Calculated properties

ordered Cd₀.₂₅Zn₀.₇₅Se (Amm2), aluminum at the zinc position, crystallographic site 4e, x/a = 0.5, y/b = 0.25, z/c = 0.25; r2SCAN+rVV10 with HSE06 band edges; (1+/0) donor level below the conduction band: 0.02 eV